Calculated properties

Formula; Space group; System; Theory; Remark; Result; experiment
CoAs2O6; P-31m; -; HSE06; -; "calculated least direct gap 4.03 eV; calculated band gap with spin-orbit coupling 3.99 eV"; -
SrHgSn; P63mc; -; r2SCAN+rVV10; -; "spin polarisation of the current, negative for the minority spin 0.00 %; root-mean-square Fermi velocity 5.58 10⁵ m/s; lowest plasma frequency of any direction 1.09 eV; resistivity times mean free path 154.1 10⁻¹⁶ Ω m²; resistivity times mean free path, along the best axis 133.9 10⁻¹⁶ Ω m²; resistivity times mean free path, along the worst axis 220.6 10⁻¹⁶ Ω m²"; -
ErAlO3; Pnma; -; HSE06; 4f levels left out; calculated band gap 7.76 eV; -
BaTe3O7; P21/c; -; HSE06; -; calculated band gap 4.42 eV; -
2H-WSe2; P63/mmc; -; HSE06 with spin-orbit coupling where it matters, at 300 K; -; density-of-states mass of the electrons in HSE06 1.62 mₑ; -
YNiC2; Amm2; -; PBEsol; -; magnetic moment 0.00 μB/atom; -
(10-14) CaPb2RuO6 surface; R-3; -; r²SCAN; -; surface energy 0.77 J/m2; -
La3GaSe6; Cmc21; -; r2SCAN with independent particles and HSE06's gap, at 589 nm; -; "birefringence at 589 nm, if that lies below the direct gap 0.078; refractive index at 589 nm, if that lies below the direct gap 2.77"; -
(10-12) YGa2 surface; P6/mmm; -; r²SCAN; -; surface energy 1.39 J/m2; -
Li5InS4; P21/m; -; r2SCAN+rVV10; -; "density 2.63 g/cm³; energy above competing phases 40 meV/atom; cohesive energy 3.62 eV/atom"; -
FeSiB; C2/m; -; r²SCAN; -; "width of the hyperbolic range of photon energy 0.00 eV; chroma C* 1; lightness L* 76; redness a* 0.00; yellowness b* 1; least plasma energy over polarisations 0.77 eV"; -
(010) InNb3O9 surface; P21; -; r2SCAN+rVV10; may be polar; surface energy 1.18 J/m2; -
paraelectric PbBi2Nb2O9; -; -; r2SCAN+rVV10; -; formation energy -2.19 eV/atom; -
Cs3Au3As2; R-3m; -; r2SCAN+rVV10; -; "density 7.32 g/cm³; energy above competing phases -56 meV/atom; cohesive energy 3.08 eV/atom"; -
WTe2; R3m; -; strained cells' levels (r2SCAN, without spin-orbit coupling); -; holes' deformation potential 4.2 eV; -
(011) Ca3PdSi3 surface; Cmcm; -; r²SCAN; -; work function 2.50 eV; -
Sc2GeSe; I41/amd; -; r²SCAN; -; bulk modulus 82 GPa; -
In5Bi3; I4/mcm; without spin polarization; r2SCAN+rVV10; -; formation energy 0.02 eV/atom; -
CoAl6Ge2; P-62m; -; G₀W₀@r2SCAN; -; "lifetime of electrons at 2 eV by G0W0 11.5 fs; inelastic mean free path of electrons at 2 eV by G0W0 10.4 nm; inelastic mean free path of electrons at 5 eV by G0W0 2.6 nm; lifetime of holes at 2 eV by G0W0 13.3 fs; inelastic mean free path of holes at 2 eV by G0W0 3.7 nm"; -
Ca2HgTl; Amm2; -; r²SCAN; -; calculated band gap 0.00 eV; -
LaMg3Ga2; C2/m; (311) surface; r²SCAN; -; work function 3.88 eV; -
wallisite TlPbCuAs2S5; -; -; r2SCANh; -; "calculated least direct gap 2.21 eV; calculated band gap with spin-orbit coupling 1.96 eV; density 5.39 g/cm³; energy above competing phases 9 meV/atom"; density 5.71 g/cm³ (wallisite, calculated from X-ray cell)
LiGaGe2Se6; Cc; -; HSEsol; -; formation energy -0.60 eV/atom; -
ordered Mg0.8Cd0.2S; R3m; -; HSE06; -; "lattice thermal conductivity along a at 300 K by the Boltzmann equation in HSE06 19.30 W/(m K); lattice thermal conductivity along b at 300 K by the Boltzmann equation in HSE06 19.30 W/(m K); lattice thermal conductivity along c at 300 K by the Boltzmann equation in HSE06 5.44 W/(m K); free path beyond which half of the heat is carried at 300 K by the Boltzmann equation in HSE06 42.5 nm; mean lattice thermal conductivity with one isotope of each element at 300 K by the Boltzmann equation in HSE06 15.39 W/(m K); share of the heat-carrying phonons' scattering that is by four-phonon collisions at 300 K by the Boltzmann equation in HSE06 12.1 %"; -